AuNiBi2 [P-3m1]; r²SCAN; volume: 22 Å³ per atom
Na₇Ag₅Sb₄O₁₆ [P2]; HSE; volume: 13 Å³ per atom